| crystal | symmetry | system | theory | remark | result |
|---|---|---|---|---|---|
| cubic TiSiO4 | F-43m, no. 216 | with the lattice vectors of GeSiO4 | GGA-PBEsol | doubtful | C12 156.2 GPa; Poisson's ratio νH in the Hill approximation 0.456; longitudinal sound velocity vl (polycrystalline) 9.405 km s⁻¹; transverse acoustic velocity vT in polycrystalline form 2.668 km s⁻¹; ΘD (elastic) 340.1 K |
| orthorhombic zirconium platinum silicide (ZrPtSi2) | Pmn21, no. 31 | (001) in-plane biaxial strain of +3% | LDA | - | V/N 15.8 Å³ per atom |